Crystal & Space group & Functional & Remark & Elastic constant C33 [GPa] & Elastic constant C44 [GPa] & Poisson's ratio (Hill average) & Longitudinal speed of sound in a polycrystal [km/s] & Transverse speed of sound in a polycrystal [km/s] & Elastic Debye temperature [K] \\
\hline
BaLaZn2Sn2 & P-3m1 & HSE06 & - & 63.25 & 31.72 & 0.216 & 3.896 & 2.345 & 251.0 \\
SrZnGa & P6₃/mmc & HSE06 & doubtful: it relaxed to a cell whose proportions differ from the given one's by over 8% & 39.69 & 30.32 & 0.198 & 3.958 & 2.428 & 272.6 \\